Simulation summary

DFT (LDA) predicts that BAl₃P₃As (No. 25) has a cell volume per atom of 18 Å³ per atom.
DFT-PBEsol predicts that W₂RuNi (No. 25) has a Debye temperature derived from elastic moduli of 373.1 K.
hybrid DFT (HSE06) predicts that Li2O (Fm-3m) (+2.4% uniaxial strain along [110], other dimensions held) has a calculated minimum direct band gap of 6.887 eV.
hybrid DFT (HSE06) predicts that InGaAl₂O₆ (No. 148) has a calculated minimum direct band gap of 5.237 eV.